Calculated properties

At the MACE-MPA-0 (machine-learned potential) level, Pt$_{2}$NiCu$_{3}$ (#141) shows a volume of 13 Å³ per atom. According to r²SCAN, Ir$_{2}$MnTe$_{6}$ (#12) has a volume of 25 Å³ per atom.